First-principles data

Q: What does r2SCAN give for monoclinic LaSnF₇ (lanthanum tin fluoride) (P2₁)?
A: The electronic part of the relative permittivity (ε_el) is 2.16, the ε_0 − ε_∞ is 4.36, the RI is 1.47, the birefringence δ is 0.011, the normal-incidence reflectivity from ε_∞ is 0.036 and the optical polarizability is 10.1 Å³ per formula unit.